Calculated properties

compound	symmetry	system	functional	calculated E<sub>g</sub> [eV]	expt.
WS<sub>2</sub> (tungsten(IV) sulfide)	-	isolated sheet, in the unit cell of WSe<sub>2</sub>	DFT-HSE06	1.4	-
4H-carborundum	No. 186	(0001) in-plane biaxial strain of +2%	GFN1-xTB (tight binding)	2.4	unstrained SiC (4H, P63mc): band gap 3.26 eV (300 K)
Cr2AlNbSe6	R3	+1.5% biaxial strain in the (0001) plane, other dimensions held	DFT-HSE06	0.0	-
diamond (carbon)	-	under uniaxial strain of -2% in the [001] direction	vdW-DF-cx	3.6	C (diamond, Fd-3m): band gap 5.47 eV (undoped)